Compound, Space group, System, Functional, Remark, Result
Rh2Ni3, I4/mmm, -, vdW-DF-cx, -, density of states within about 0.2 eV of the Fermi level 1.933 states/eV per atom; spin polarisation near the Fermi level -12.58 %; largest spin moment on one atom 0.371 μB
tetragonal YCu2AlGa, I4mm, at a pressure of 5 GPa, GGA-PBEsol, -, density of states within about 0.2 eV of the Fermi level 0.509 states/eV per atom
hexagonal CaCo5, P6/mmm, shear strain of +1.2% between the [11-20] and [1-100] directions, r²SCAN, "doubtful: the cells may be in different spin or electronic states, so their differences needn't come from the stated change", density of states within about 0.2 eV of the Fermi level 0.970 states/eV per atom; spin polarisation near the Fermi level -79.17 %; largest spin moment on one atom 1.831 μB
monoclinic TiPtTe4, P2/m, -, r2SCAN+rVV10, -, density of states within about 0.2 eV of the Fermi level 0.520 states/eV per atom
ScMnAl, Imma, -, BEEF-vdW, -, density of states within about 0.2 eV of the Fermi level 0.922 states/eV per atom; largest spin moment on one atom 2.042 μB
Zr2VFe3, R-3m, spins parallel, TM, -, density of states within about 0.2 eV of the Fermi level 0.897 states/eV per atom; spin polarisation near the Fermi level -23.55 %; largest spin moment on one atom 0.995 μB
orthorhombic FeCoPtNi, Pmmm, "uniaxially strained by +1.5% along [010], zero transverse strain", GGA-PBEsol, -, "density of states within about 0.2 eV of the Fermi level 0.760 states/eV per atom; mean Fermi velocity 3.596 10⁵ m/s; spin polarisation near the Fermi level -42.77 %; largest spin moment on one atom 2.868 μB; energy relative to the unstrained cell 2.511 meV/atom; uniaxial stress, positive in tension 4.657 GPa"
orthorhombic Ta2RuPt, Cmmm, "uniaxially strained by +1.6% along [001], zero transverse strain", GGA-PBEsol, -, "density of states within about 0.2 eV of the Fermi level 0.551 states/eV per atom; energy relative to the unstrained cell 3.946 meV/atom; uniaxial stress, positive in tension 5.360 GPa"